Computed values

Task: estimate the r2SCAN+rVV10 result for a shorted thin-film capacitor of wurtzite-structured ZnO(0001) with C-terminated TaC(111) as top and bottom electrodes (film: 8 cation layers, single domain, electrodes: cubic (B1) TaC strained to film, interfaces: abrupt) (remark: not checked against measurements).
Answer: out-of-plane strain ε_33 at the film's midplane (reference: bulk at the same in-plane lattice) 0.6 % and mean cation–anion relative polar displacement along the plane normal in the bulk 0.63 angstrom